DFT results

According to r2SCAN+U+rVV10, WF5 (space group C2/c) has an elastic constant (C11) of 46.7 GPa, an elastic constant (C12) of 10.3 GPa, an elastic constant (C13) of 20.7 GPa, an elastic constant (C22) of 35.7 GPa, an elastic constant (C23) of 9.1 GPa and an elastic constant (C33) of 99.8 GPa.